{"formula": "Sn₂ZnCdAs₄", "sg": "#82", "case": "at T = 300 K", "xc": "r2SCAN+rVV10", "third-order anharmonic force in classically sampled thermal configurations as a percent of the harmonic force": 18, "Γ_4ph as a percentage of Γ_total for heat-carrying phonons": 15, "off-diagonal contribution to lattice thermal conductivity in percent": 1}
{"formula": "ScSbO₄", "sg": "#65", "case": "at T = 600 K", "xc": "DFT-r2SCAN", "third-order anharmonic force in classically sampled thermal configurations as a percent of the harmonic force": 18, "Γ_4ph as a percentage of Γ_total for heat-carrying phonons": 7, "off-diagonal contribution to lattice thermal conductivity in percent": 3}
{"formula": "Dy2O2(SO4)", "sg": "C2/c", "case": "at 600 K", "xc": "DFT-r2SCAN", "third-order anharmonic force in classically sampled thermal configurations as a percent of the harmonic force": 18, "Γ_4ph as a percentage of Γ_total for heat-carrying phonons": 16, "off-diagonal contribution to lattice thermal conductivity in percent": 20}
{"formula": "FeGeMoO₆", "sg": "#102", "case": "at T = 600 K", "xc": "r2SCAN+U", "third-order anharmonic force in classically sampled thermal configurations as a percent of the harmonic force": 19, "Γ_4ph as a percentage of Γ_total for heat-carrying phonons": 7, "off-diagonal contribution to lattice thermal conductivity in percent": 15}
{"formula": "NaCs₂AsO₄", "sg": "#11", "case": "at T = 300 K", "xc": "DFT-r2SCAN", "third-order anharmonic force in classically sampled thermal configurations as a percent of the harmonic force": 19, "Γ_4ph as a percentage of Γ_total for heat-carrying phonons": 22, "off-diagonal contribution to lattice thermal conductivity in percent": 22}
{"formula": "ZnCd₂O₃", "sg": "#44", "case": "at T = 300 K", "xc": "DFT-r2SCAN", "third-order anharmonic force in classically sampled thermal configurations as a percent of the harmonic force": 24, "Γ_4ph as a percentage of Γ_total for heat-carrying phonons": 15, "off-diagonal contribution to lattice thermal conductivity in percent": 2}
{"formula": "ZnCdGe₂As₄", "sg": "#82", "case": "at T = 300 K", "xc": "DFT-r2SCAN", "third-order anharmonic force in classically sampled thermal configurations as a percent of the harmonic force": 17, "Γ_4ph as a percentage of Γ_total for heat-carrying phonons": 10, "off-diagonal contribution to lattice thermal conductivity in percent": 1}
{"formula": "MnCo₃La₄O₁₂", "sg": "#2", "case": "at T = 600 K", "xc": "r2SCAN+U", "third-order anharmonic force in classically sampled thermal configurations as a percent of the harmonic force": 21, "Γ_4ph as a percentage of Γ_total for heat-carrying phonons": 10, "off-diagonal contribution to lattice thermal conductivity in percent": 33}